1. orthorhombic AlCuAgPt in Pmmm: RPA@r2SCAN formation energy -0.36 eV per atom
2. rhombohedral Sn3Mg4Se5Te2 in R3m: HSE06 hybrid DFT (remark: doubtful: it includes the strain energy of another functional's geometry) formation energy -0.83 eV per atom
3. monoclinic ordered InAs0.25Sb0.75 in Pc: AM05 (remark: doubtful: it includes the strain energy of another functional's geometry) formation energy -0.13 eV per atom
4. orthorhombic Ag5Ni3 in Cmmm, ferromagnetically ordered: r2SCAN meta-GGA (remark: doubtful: it includes the strain energy of another functional's geometry) formation energy 0.28 eV per atom
5. tetragonal CoFe2Cr in I-4m2: BEEF-vdW (remark: doubtful) formation energy 0.08 eV per atom
6. trigonal Sn2Pb4SeTe5 in P3m1: DFT (PBEsol) formation energy -0.37 eV per atom
7. monoclinic IrNa4S4 in C2/m: r2SCAN meta-GGA (remark: not the ground state) formation energy -0.83 eV per atom
8. cubic SnInNb6 in Pm-3: DFT (PBEsol) formation energy -0.12 eV per atom
9. tetragonal BiZnK in P4/nmm: r2SCAN meta-GGA formation energy -0.35 eV per atom
10. orthorhombic Ba3C in Cmme: DFT (PBEsol) formation energy 0.50 eV per atom
11. rhombohedral Al5Mo in R-3c: r2SCAN-L (remark: doubtful: it includes the strain energy of another functional's geometry) formation energy -0.26 eV per atom
12. monoclinic PbSnBeMgAs4 in C2: PET-MAD-S 1.6+D3(BJ) (machine-learned potential) formation energy -0.23 eV per atom
13. ScTiMn4 in P4/mmm: DFT (PBEsol) formation energy -0.07 eV per atom
14. hexagonal MoMnP2 in P63/mmc: r2SCAN meta-GGA formation energy -0.63 eV per atom
15. tetragonal Pb2Sc2Mg in P4/mbm: DFT (PBEsol) formation energy -0.33 eV per atom
16. trigonal W2Mo2S5Te3 in P3m1: SOGGA (remark: doubtful: it includes the strain energy of another functional's geometry) formation energy -0.62 eV per atom
17. Ag2PbSnO4 in P-6m2: MACE-MPA-0 (machine-learned potential) formation energy -0.80 eV per atom
18. Mn2IrN in P-6m2: RPA@PBEsol (remark: doubtful: it includes the strain energy of another functional's geometry) formation energy -0.24 eV per atom
19. IrCu2Al3 in P-3m1: r2SCAN meta-GGA formation energy -0.54 eV per atom
20. Y2Ag2MgGa2 in P-1, P-1 order: r2SCAN+D3(BJ)-ATM (remark: doubtful: it includes the strain energy of another functional's geometry) formation energy -0.40 eV per atom
21. monoclinic TiMg8Si3O16 in Pm: revTPSS (remark: doubtful: it includes the strain energy of another functional's geometry) formation energy -2.86 eV per atom
22. monoclinic CuGeSiP3 in Cm, 57% unlike-species pairs, Cm ordering: DFT-LDA (remark: doubtful: it includes the strain energy of another functional's geometry) formation energy -0.12 eV per atom
23. Ag2Al2S2TeSe in P1, P1 order with 58% unlike pairs: LAK (remark: doubtful: it includes the strain energy of another functional's geometry) formation energy -0.68 eV per atom
24. tetragonal Os2YGeP in I4mm: r2SCAN meta-GGA formation energy -0.71 eV per atom
25. rhombohedral In5N2As2Sb in R3m: DFT (PBEsol) formation energy 0.15 eV per atom
26. tetragonal Sn2InCo3 in P4mm: vdW-DF-C09 (remark: doubtful: it includes the strain energy of another functional's geometry) formation energy 0.18 eV per atom
27. orthorhombic Ni3Co3GeSi5 in Pmm2: PET-OMat-S (machine-learned potential) formation energy -0.37 eV per atom
28. tetragonal MnK2CsSe4 in I-42m: DFT (PBEsol) formation energy -0.76 eV per atom
29. tetragonal cesium tetrabromomanganate(II) in I4/mmm: MACE-MPA-0 (machine-learned potential) (remark: not the ground state) formation energy -1.55 eV per atom
30. trigonal Al2In4PAs5 in P3m1: r2SCAN meta-GGA formation energy -0.44 eV per atom
31. NaVN2 in Fd-3m: DFT (PBEsol) formation energy -0.62 eV per atom
32. orthorhombic Fe5Cr3 in Cmmm: DFT-LDA (remark: doubtful) formation energy 0.00 eV per atom